DFT (PBEsol) run on UAu2Al2 in No. 67, lutetium replacing uranium, on 1 of 6 sublattice sites (remark: not the ground state) finished: energy of substitution = -1.92 eV
SevenNet-0 (machine-learned potential) run on HgZnSeTe in P-4m2, Li substituting for Zn (next to 4 Se), 1 in 8 finished: energy of substitution = -0.71 eV
r2SCAN meta-GGA run on PdRhSe3 in No. 148, scandium replacing rhodium, on 1 of 6 sublattice sites finished: energy of substitution = -2.69 eV
r²SCAN+SOC run on Ti2GaC MAX phase in P63/mmc, Cl substituting for C, 1 in 8 (remark: doubtful) finished: energy of substitution = 1.75 eV
r2SCAN meta-GGA run on In2Al2N3P in Pm, C substituting for N (site 1 of 3), 1 in 12 finished: energy of substitution = 2.19 eV
DFT (PBEsol) run on InGaS3 in P61, Si substituting for Ga, 1 in 6 finished: energy of substitution = 1.00 eV
PET-MAD-S 1.6 (machine-learned potential) run on Ba5Sr5Mg2 in C2/m, Sc substituting for Sr (13-fold site), 1 in 15 finished: energy of substitution = 1.28 eV
r²SCAN+SOC run on ordered TiIn0.5Ga0.5 in No. 123, tungsten replacing titanium, on 1 of 16 sublattice sites finished: energy of substitution = 1.54 eV
DFT-LDA run on moncheite (PtTe2), iron replacing platinum, on 1 of 9 sublattice sites (remark: doubtful: it includes the strain energy of another functional's geometry) finished: energy of substitution = 0.54 eV
r²SCAN+SOC run on La2C2N4O in No. 15, strontium replacing lanthanum, on 1 of 8 sublattice sites finished: energy of substitution = 3.25 eV
AM05 run on MgIn2Ga2 in No. 127, mercury replacing indium, on 1 of 12 sublattice sites (remark: doubtful: it includes the strain energy of another functional's geometry) finished: energy of substitution = -0.28 eV
vdW-DF3-opt2 run on Hf2Ge in No. 140, lanthanum replacing hafnium, on 1 of 16 sublattice sites (remark: doubtful: it includes the strain energy of another functional's geometry) finished: energy of substitution = 1.61 eV
SevenNet-l3i5 (machine-learned potential) run on Y5Si3 in No. 193, gadolinium replacing yttrium (15-fold site), on 1 of 20 sublattice sites finished: energy of substitution = 0.07 eV
SevenNet-0 (machine-learned potential) run on Cd3Hg2Zn2S7 in Cm, Ga substituting for Hg (site 1 of 2), 1 in 6 finished: energy of substitution = -1.48 eV
r²SCAN+D3(BJ)-ATM run on ScInGa2O6 in No. 8, sulfur replacing oxygen (next to 3 Ga), on 1 of 18 sublattice sites finished: energy of substitution = 1.71 eV
DFT (PBEsol) run on β-HgB4O7, gallium replacing mercury, on 1 of 4 sublattice sites finished: energy of substitution = -1.27 eV